| Formula | Case | Functional | Remark | Core-level C 1s binding energy (from the vacuum level of the adsorbate-free surface, calibrated to one measured line) [eV] |
|---|---|---|---|---|
| dehydrated a-SiO2 (strained, exposed Si sites, 1.4 free OH nm⁻²) | C atom (bonded to 3 H and C; 0.9 Å above the adsorbate-free surface's top heavy atom) of intact adsorbed iPrOH, coverage 0.69 per nm² | HSE06 ΔSCF on r2SCAN+rVV10 geometries | its lab check passed, but had no case like this; one small patch, and a learned potential made the glass; the surface is metastable, as it has a lower form; at best metastable, as a reacted form is lower | 291.26 |